Simulation summary

| crystal | space group | case | functional | remark | result | expt. |
|---|---|---|---|---|---|---|
| FeMg3Si2O8 | No. 26 | uniaxial [010] strain of +0.75% | r²SCAN | - | maximum site-projected spin moment 3.658 μ_B; strain energy per atom 0.440 meV/atom; axial stress under uniaxial loading (tensile positive) 2.023 GPa | - |
| Cr3V4LiO12 | No. 1 | - | r²SCAN | - | maximum site-projected spin moment 3.040 μ_B | - |
| CrInCaF6 | No. 150 | - | PBE+U | - | maximum site-projected spin moment 2.940 μ_B | - |
| Ni3Ti5Li4O16 | No. 8 | - | PBE+U | - | maximum site-projected spin moment 1.750 μ_B | - |
| MnO | R-3m | -3% biaxial strain in the (0001) plane | GGA-PBE | doubtful: differences from other cells or methods may come from unequal k-meshes, smearings or other settings | maximum site-projected spin moment 4.030 μ_B | unstrained MnO (AF rB1 (rhombohedrally distorted B1), R-3m): ordered moment 4.45 μB (for Mn) |
| Mn2SiTeO7 | Cm | - | RPBE | - | maximum site-projected spin moment 3.634 μ_B | - |
| Nd2O2Se | P-3m1 | - | r2SCAN+D3(BJ) | - | maximum site-projected spin moment 2.677 μ_B | - |
| SnAl3IrMn3 | No. 187 | (0001) plane strained biaxially by -2.4% | r²SCAN | - | maximum site-projected spin moment 3.183 μ_B | - |